First-principles data

When LaSi₂TaO₈ in I4̄m2, #119 is calculated with revPBE, the cell volume per atom is 12.2 Å³ per atom.
When 2H-SnS2 in P-3m1 (-2.4% biaxial strain in the (0001) plane) is calculated with PET-OMat-S+D3(BJ) (machine-learned potential), the cell volume per atom is 22.3 Å³ per atom.
We ran PET-MAD-S 1.6 (machine-learned potential) on SrYGaO4 in I4mm (at 8 GPa) and found that its cell volume per atom is 11.9 Å³ per atom.
When InAuO in Cmme, #67 (pressurized to 9 GPa) is calculated with PBEsol, the cell volume per atom is 16.9 Å³ per atom.
When Hg2PI in R3m is calculated with SevenNet-l3i5 (machine-learned potential) (remark: doubtful: it relaxed to a cell whose proportions differ from the given one's by over 8%), the cell volume per atom is 35.3 Å³ per atom.
When ordered CdS₀.₅Se₀.₅ in Amm2, #38 is calculated with rev-vdW-DF2, the cell volume per atom is 23.6 Å³ per atom.
When NiRu in P4/mmm, #123 is calculated with r²SCAN, the cell volume per atom is 12.1 Å³ per atom.
We ran PET-OMat-S (machine-learned potential) on Ta4WN5 in P-6m2 (+1% uniaxial strain along [0001]) and found that its cell volume per atom is 10.9 Å³ per atom.